DFT results

1. clean Ru(0001), butyltrihydroxysilane adsorbed, surface cell area 1.01 nm²: r2SCAN+rVV10 nearest-neighbor distance from the molecule's O to surface Ru 2.26 Å, Bader charge of the adsorbate -0.01 e